r²SCAN predicts that the (100) SnGeSSe surface in Pmmn, orthorhombic (thickness t = 8.0 Å) has a computed lowest direct band-gap energy E_dir of 1.001 eV.
r2SCAN+SOC predicts that the (100) Cs₂TlVSe₄ surface in I-42m, tetragonal (thickness t = 12.7 Å) (remark: doubtful: it includes the strain energy of another functional's geometry) has a surface energy γ of 0.2 J m-2.
r2SCAN+SOC gives a Na_Ta center in beta-Ta₂N (1 out of 18) a DOS within ~0.4 eV of E_F of 0.300 states/eV per atom.
r²SCAN predicts that a Hg_Ag center in RbAg₂PS₂Se₂ in C2, monoclinic (1 out of 8) (remark: doubtful) has a ΔE_sub of 0.8 eV.
WC gives CoCrO4 in Cmcm a DOS within ~0.4 eV of E_F of 0.493 states/eV per atom, a spin polarization P close to the Fermi level of 26.63 % and a maximum site-projected spin moment of 0.373 μB.
WC gives the (110) surface of FeNi2 in I4/mmm (8.7 Å film) a DOS within ~0.2 eV of E_F of 0.966 states/eV per atom, a spin polarization P close to the Fermi level of -56.44 % and a maximum site-projected spin moment of 2.961 μB.
mTASK gives the (010) surface of Pd4Au5 in Immm (8.5 Å film) a DOS within ~0.2 eV of E_F of 0.715 states/eV per atom.
LDA gives the (100) Mg₂ScZn surface in I4/mmm, tetragonal (thickness t = 9.0 Å) (remark: doubtful: it includes the strain energy of another functional's geometry) a surface energy γ of 1.2 J m-2.